thallium thorium chloride (TlThCl5) in No. 71
functional: r²SCAN+rVV10
mean electron mass: 2.60 electron masses

BaMgZnIn2 intermetallic in No. 119
functional: r2SCAN meta-GGA
quadrupole coupling size (Mg): 3.56 MHz
highest NQR line (Mg): 1.07 MHz
field gradient Vzz (Zn): -0.73 ×10²¹ V/m²
field gradient's asymmetry (Zn): 0.00
quadrupole coupling size (Zn): 2.17 MHz
highest NQR line (Zn): 0.650 MHz

MoCo5Ga4 in P4/mmm
functional: r2SCAN meta-GGA
plasma frequency: 3.72 eV
rms Fermi velocity: 4.87 ×10⁵ m/s
resistivity times mean free path: 18.8 ×10⁻¹⁶ Ω m²
lowest plasma frequency: 2.46 eV
highest plasma frequency: 4.21 eV
resistivity times mean free path along best axis: 14.6 ×10⁻¹⁶ Ω m²

Zr9Mo4Pd intermetallic in No. 194
functional: r2SCAN meta-GGA
states at the Fermi level per eV per atom of its element (Zr 4d): 0.91
states at the Fermi level per eV per atom of its element (Mo 4d): 0.82
states at the Fermi level per eV per atom of its element (Pd 4d): 0.17

C1 Cd1 F1 O3 Rb1 in No. 187
functional: r2SCAN meta-GGA
elastic constant (C11): 108 GPa
elastic constant (C12): 48.7 GPa
elastic constant (C13): 45.0 GPa
elastic constant (C33): 109 GPa
elastic constant (C44): 18.3 GPa

TiTa4Ir5 intermetallic in No. 123
functional: r2SCAN meta-GGA
elastic constant (C11): 472 GPa
elastic constant (C12): 166 GPa
elastic constant (C13): 212 GPa
elastic constant (C33): 465 GPa
elastic constant (C44): 130 GPa
elastic constant (C66): 59.9 GPa

Mg4 N12 O1 P6 in No. 217
functional: r2SCAN meta-GGA
mean electron mass: 0.65 electron masses

BaMg4Ag2 intermetallic in No. 136
functional: r2SCAN meta-GGA
field gradient Vzz (Ba): 2.80 ×10²¹ V/m²
field gradient's asymmetry (Ba): 0.47
quadrupole coupling size (Ba): 16.0 MHz
highest NQR line (Ba): 8.26 MHz
field gradient Vzz (Mg): 0.92 ×10²¹ V/m²
field gradient's asymmetry (Mg): 0.40

CsK2ScI6 in R3
functional: r²SCAN+rVV10
energy above hull: 74 meV/atom
cohesive energy: 3.11 eV/atom
density: 3.57 g/cm³
formation energy with spin-orbit coupling: -1.543 eV/atom

Ti4Ru3Zn intermetallic in No. 47
functional: r2SCAN meta-GGA
resistivity times mean free path along worst axis: 29.0 ×10⁻¹⁶ Ω m²

Ca3PdGa3Sn2 intermetallic in No. 189
functional: r2SCAN meta-GGA
permittivity at 633 nm (ε1): -2.2
permittivity at 633 nm (ε2): 25

Mg3Si2 in C2/c
functional: r2SCAN meta-GGA
colour CIELAB (L*): 82
colour CIELAB (a*): -2
colour CIELAB (b*): -4
colour CIELAB (C*): 5

Ca3 F3 Se1 in No. 148
functional: r2SCAN meta-GGA
distance to the next valence band: 2.76 eV

uranium vanadium selenide (UVSe3) in No. 62
functional: r2SCAN meta-GGA
energy of formation: -1.41 eV per atom

YZn3 intermetallic in No. 62
functional: r2SCAN meta-GGA
interband ε2 (3 eV): 14
interband ε2 (5 eV): 7.5

barium europium iodide (BaEuI4) in No. 15
functional: r²SCAN+rVV10
magnetisation: 0.30 T

francium potassium lutetium chloride (Fr2KLuCl6) in No. 225
functional: r²SCAN+rVV10 shifted to the HSE06 gap
refractive index at long wavelengths: 1.68
electronic permittivity: 2.81
refractive index at 589 nm: 1.70
Abbe number: 46
onset of direct absorption at 1 per μm: 6.56 eV
calculated onset above band gap: 0.12 eV

Rh5Ir7 intermetallic in No. 12
functional: r2SCAN meta-GGA
interband ε2 (3 eV): 20
interband ε2 (5 eV): 5.7

barium silver indium selenide (BaAgInSe3) in No. 11
functional: r²SCAN+rVV10
bulk modulus: 43 GPa

La2OS2 in Cmc21
functional: r²SCAN + spin-orbit coupling
valence spin splitting: 37 meV
conduction spin splitting: 0.00 meV

PrPdHg intermetallic in No. 189
functional: r2SCAN meta-GGA
electrons per atom (filled shells, Pr 5d): 2.3
band centre from the Fermi level (filled shells, Pr 5d): -2.27 eV
electrons per atom (filled shells, Pd 4d): 9.4
band centre from the Fermi level (filled shells, Pd 4d): -3.09 eV
electrons per atom (filled shells, Hg 5d): 9.9
band centre from the Fermi level (filled shells, Hg 5d): -7.69 eV

AgH2Cl4 in P-1
functional: r²SCAN+rVV10 shifted to the HSE06 gap
calculated onset above band gap: 0.02 eV
onset of direct absorption at 10 per μm: 1.71 eV
direct absorption at 589 nm: 0.00 per μm
efficiency of an ideal solar cell 0.5 μm thick by direct absorption: 21.2 %

magnesium iron fluoride (MgFeF4) in No. 2
functional: r²SCAN+U
elastic constant (C44): 30.0 GPa
elastic constant (C55): 50.1 GPa
elastic constant (C66): 36.5 GPa
elastic constant (C14): -7.3 GPa
elastic constant (C15): -6.1 GPa
elastic constant (C16): -7.6 GPa

LaMg11Ni intermetallic in No. 12
functional: r2SCAN meta-GGA
shear modulus: 26.9 GPa
Young's modulus: 67.1 GPa
Poisson ratio: 0.25
density: 2.64 g/cm³
hydrostatic bulk modulus: 44.4 GPa
universal anisotropy index: 0.51